First-principles data

TiSnSe4 (space group P2/c), atomically thin sheet, 2-layer by r2SCAN+D3(BJ) -> electron affinity 5.57 eV
(1 0 0) Cd4ZnTe5 surface (space group I-4), d_slab = 5.1 Å by r2SCAN+D4 -> electron affinity 3.63 eV
(1 0 1) BaNiAuP surface (space group P4/nmm), d_slab = 3.7 Å by GGA-PBEsol -> electron affinity 4.21 eV
(1 1 0) Pb3Sn2S3Se2 surface (space group I4mm), d_slab = 11.8 Å by sX-LDA -> electron affinity 3.36 eV
RbK4F5, (110)-oriented film, thickness ≈ 11 Å, indexed as {321} in the underlying cubic cell, Na substituted for the outermost K by GGA-PBEsol -> electron affinity 1.32 eV
SrCO3 (space group P21/m), (010) surface, 10.1 Å film by LDA -> electron affinity 2.33 eV
(11-20) delafossite cuprous aluminate surface (space group R-3m), d_slab = 10.0 Å by r²SCAN -> electron affinity 2.71 eV
Ga4Se3S (space group C2/m), atomically thin sheet, 3-layer by PBEsol+D3(BJ) (remark: doubtful) -> electron affinity 3.97 eV
tin diselenide (space group R-3m), atomically thin sheet, 2-layer by r2SCAN+D3(BJ) -> electron affinity 5.43 eV; vs lab value: SnSe2 (P-3m1): electron affinity = 5.18 eV (n-type)
HfSn2Se6 (space group R-3), atomically thin sheet, 2-layer by LDA -> electron affinity 6.03 eV
MoSeTe (space group Pnnm), atomically thin sheet, layer number N = 1 by OFR2 -> electron affinity 3.63 eV
Rb3HCl2, (11-20)-oriented film, thickness ≈ 9 Å, indexed as {110} in the underlying cubic cell, Cs substituted for the outermost Rb by GAM -> electron affinity 0.99 eV